Simulation summary

formula  symmetry  theory  result
Li3Ti2Hf  P4/mmm  r2SCAN  mass per unit volume 4.747 g/cm^3; average nearest-neighbor distance ⟨dNN⟩ 2.801 Å; cell parameter a 3.239 Å; c-axis length 9.837 Å; average distance from the Li site to its 14 nearest neighbors 3.004 Å
HgBeS2  I-42d  DD-RSH-CAM  calculated direct gap Eg,dir 2.741 eV